Calculated properties

crystal, space group, system, method, remark, result
PdHf2, No. 227, "neutral vacancy on the Pd sublattice, 24-atom cell", PBEsol, -, DOS within ~0.4 eV of EF 1.164 states/eV per atom
CuIr4, No. 87, "(101) surface, 9.6 Å film", SCAN+rVV10, doubtful: it includes the strain energy of another functional's geometry, surface energy γ 3.37 J/m²
Ga3PdRh2Sc3, No. 157, -, HSE06, -, DOS within ~0.4 eV of EF 0.549 states/eV per atom
SnV2Ti, No. 131, "neutral vacancy on the Ti sublattice, 32-atom cell, from the pure elements", OFR2, doubtful: it includes the strain energy of another functional's geometry, defect formation enthalpy ΔHf 1.34 eV